orthorhombic AsCsO4Pb [Pnma, #62] was studied in HSEsol, where its calculated band gap equals 4.96 eV.
monoclinic LiNiO6Si2 [C2/c, #15] was studied in r²SCAN, where its formation energy equals -2.39 eV/atom.
hexagonal AuGa3Hf2Sc3 [P63/mcm, #193] was studied in r²SCAN, where its density equals 8.42 g/cm³, its energy above competing phases equals 115 meV/atom, its cohesive energy equals 4.63 eV/atom and its states at Fermi level equals 1.04 per eV per atom.
Within r2SCAN+rVV10, monoclinic Cs2NiSe6 [C2/m, #12] is found to have a calculated band gap of 0.62 eV.